* 2D heterostructure InSe/ZnPS3: HSE06 with r2SCAN's spin-orbit shift calculated lower sheet's gap 3.43 eV, calculated upper sheet's gap 2.39 eV
* P4/nmm BiOBr(001) on P4/nmm LaSF(001), fit 3: r2SCAN+rVV10 with HSE06 band edges valence offset (film less substrate) -1.08 eV, conduction offset (film less substrate) -0.636 eV
* PbAu3Ca4 (P4/mmm), partner: GaN(10-10): r2SCAN+rVV10 with HSE06's edges Schottky barrier for electrons against GaN(10−10) by r2SCAN+rVV10 with HSE06's edges 1.39 eV, Schottky barrier for holes against GaN(10−10) by r2SCAN+rVV10 with HSE06's edges 1.86 eV
* Pm-3m PaIr3(100) on Fm-3m MgO(100): r2SCAN+rVV10 with HSE06 band edges (remark: this method failed a lab check: a barrier's change between two metals on one substrate) electron barrier 2.84 eV, hole barrier 3.85 eV
* I4/mmm NbGa3(112) on P63mc GaN(11-20): r2SCAN+rVV10 with HSE06 band edges (remark: this method failed a lab check: a barrier's change between two metals on one substrate) electron barrier 1.00 eV, hole barrier 2.20 eV
* Sb2S3(100) (Pnma)/KNbO3(010) (Amm2) heterojunction: r2SCAN+rVV10 with HSE06 band edges valence offset (film less substrate) 1.68 eV, conduction offset (film less substrate) 0.171 eV
* Fm-3m KF(100) on Ia-3 Gd2O3(110): r2SCAN+rVV10 with HSE06 band edges (remark: 4f levels left out) valence offset (film less substrate) -3.24 eV, conduction offset (film less substrate) -0.231 eV
* interface between Ca3Au and a-Al2O3: r2SCAN with HSE06 band edges (remark: a learned potential made the glass; doubtful) hole barrier 5.11 eV
* P4/nmm BiOBr(001) on F-43m ZnTe(100): r2SCAN+rVV10 with HSE06 band edges valence offset (film less substrate) -2.77 eV, conduction offset (film less substrate) -2.01 eV
* ScTaB3 (Cmcm): r2SCAN+rVV10 work of adhesion to Cu(001) by r2SCAN+rVV10 3.88 J/m², energy of the interface with Cu(001) by r2SCAN+rVV10 2.18 J/m², wetting ratio with Cu(001) by r2SCAN+rVV10 0.95
* interface between AuPb and a-Al2O3: r2SCAN (remark: a learned potential made the glass; this method failed a lab check: effective work function on HfO₂) effective work function 4.04 eV
* Al(110) (Fm-3m)/SnSe(100) (Pnma): r2SCAN+rVV10 with HSE06 band edges (remark: this method failed a lab check: a barrier's change between two metals on one substrate) electron barrier 0.263 eV, hole barrier 0.720 eV
* 2D heterostructure PdS2/MoSe2: r2SCAN+rVV10 with HSE06 band edges (remark: this method failed a lab check: barrier for holes) hole barrier from the lower sheet into the upper 0.598 eV
* HfS2 on phosphorene: r2SCAN+rVV10 with HSE06 band edges (remark: this method failed a lab check: barrier for holes) hole barrier from the lower sheet into the upper 1.40 eV
* YSi2(001) (I41/amd)/CaS(100) (Fm-3m): r2SCAN+rVV10 with HSE06 band edges (remark: this method failed a lab check: a barrier's change between two metals on one substrate) electron barrier 0.799 eV, hole barrier 2.60 eV
* Ti3Zr on amorphous Al2O3: r2SCAN with HSE06 band edges (remark: a learned potential made the glass; doubtful) hole barrier 4.77 eV
* Ru4Be3Si (P4/mmm): r2SCAN density 8.59 g/cm³, energy above competing phases 102 meV/atom, cohesive energy 5.51 eV/atom, states at Fermi level 0.78 per eV per atom
* CoSi2(111) (Fm-3m)/BN(0001) (P63/mmc) interface: r2SCAN+rVV10 (remark: this method failed a lab check: work of separation) work of separation 0.372 J/m²
* MgCl2(0001) (P-3m1)/Ca2Pt3O8(0001) (R-3m) heterojunction: r2SCAN+rVV10 with HSE06 band edges valence offset (film less substrate) -4.73 eV, conduction offset (film less substrate) -0.690 eV
* Co(10-11) (P63/mmc)/ZnCl2(100) (Pna21): r2SCAN+rVV10 with HSE06 band edges (remark: this method failed a lab check: a barrier's change between two metals on one substrate) electron barrier 1.89 eV, hole barrier 3.68 eV
* CaO(100) (Fm-3m)/BaSrTi2O6(110) (I4mm) [perovskite (100)] interface: r2SCAN+rVV10 work of separation 1.41 J/m², shortest distance across 2.11 Å, interface dipole -2.53 eV
* β-(Al0.125Ga0.875)2O3–β-(Al0.625Ga0.375)2O3 heterointerface on β-AlIn0.25Ga0.75O3(001): a dielectric-dependent hybrid + spin-orbit coupling (remark: this method failed a lab check: barrier for holes) hole barrier from the first layer into the second 0.175 eV
* Ba3P14(011) (P21/c)/Bi2O2Se(112) (I4/mmm) heterojunction: r2SCAN+rVV10 with HSE06 band edges valence offset (film less substrate) -0.0674 eV, conduction offset (film less substrate) 1.42 eV
* InGaAs (In fraction 0.375)–InAlAs (In fraction 0.125) heterointerface on In0.125Ga0.875As(001): HSE06 + spin-orbit coupling electron barrier from the first layer into the second 0.598 eV, hole barrier from the first layer into the second 0.560 eV, calculated first layer's gap 0.792 eV, calculated second layer's gap 1.95 eV